La6WO12 [R-3, no. 148] was studied in r2SCAN+rVV10, where its theoretical least direct gap equals 3.58 eV. NaBaSbS3 [P21/c, no. 14] was studied in HSE06, where its theoretical least direct gap equals 2.77 eV and its theoretical band gap with spin-orbit coupling equals 2.72 eV. Within HSE06, MnSc4Se7 [Cm] is found to have a theoretical least direct gap of 1.53 eV. Within HSE06, CuAl3As2Te2 [P-4m2, no. 115] is found to have a theoretical least direct gap of 1.59 eV, a theoretical band gap with spin-orbit coupling of 1.44 eV, a density of 4.53 g/cm³ and an energy above competing phases of 17 meV/atom. Cu2HgSnTe3S [Cm, no. 8] was studied in HSEsol, where its theoretical least direct gap equals 0.46 eV, its density equals 6.63 g/cm³ and its energy above competing phases equals 27 meV/atom. When HgWO4 (C2/c) is measured, the density is 9.212 g/cm³ (monoclinic). mercury tungstate [C2/c, no. 15] was studied in r2SCANh, where its theoretical least direct gap equals 3.89 eV, its density equals 9.13 g/cm³ and its energy above competing phases equals -38 meV/atom. α-LiAlSi2O6 was studied in HSE06, where its theoretical least direct gap equals 7.64 eV. Within HSE06, BaSrNBr [R3m, no. 160] is found to have a theoretical least direct gap of 2.54 eV, a density of 4.94 g/cm³ and an energy above competing phases of 5 meV/atom. Ga4TiO8 [C2/m, no. 12] was studied in HSE06, where its theoretical least direct gap equals 4.32 eV, its density equals 5.21 g/cm³ and its energy above competing phases equals 2 meV/atom. Within r2SCANh, Ag2CdSiTeSe3 [Cm] is found to have a theoretical least direct gap of 1.30 eV, a theoretical band gap with spin-orbit coupling of 1.21 eV, a density of 5.54 g/cm³ and an energy above competing phases of 45 meV/atom. When Cu2CdGeS4 (Pmn21) is measured, the band gap is 2.05 eV (orthorhombic) and the density is 4.6 g/cm³ (orthorhombic, calculated from X-ray cell). wurtzstannite copper cadmium germanium sulfide was studied in HSEsol, where its theoretical least direct gap equals 1.74 eV, its density equals 4.71 g/cm³ and its energy above competing phases equals -19 meV/atom. Pb2IClF2 [P4mm] was studied in HSE06, where its theoretical least direct gap equals 3.53 eV. TlFeF6 [R-3] was studied in HSE06, where its theoretical least direct gap equals 4.41 eV and its theoretical band gap with spin-orbit coupling equals 4.39 eV. Within HSE06, Gd2HgO4 [P-3m1, no. 164] is found to have a theoretical least direct gap of 3.84 eV and a theoretical band gap with spin-orbit coupling of 3.62 eV. Si2(CN2)N2 [Aea2, no. 41] was studied in HSE06, where its theoretical least direct gap equals 5.82 eV. Tl2SrO4 [Pnma] was studied in HSE06, where its theoretical least direct gap equals 1.24 eV.